Computed values

[r2SCAN+rVV10] a free-standing (101) film of 5 cation layers cut from tetragonal (P42/nmc) ZrO2, indexed on a 3.6 × 3.6 × 5.2 Å cell, with 4 × (O replaced by NH) on each face per 45 Å² cell (remark: not checked against measurements): average bond length of nitrogen bonded to 4 cations within the film = 2.19 Å, mean Bader charge, N with CN = 4 (cations), inside the film = -1.67 e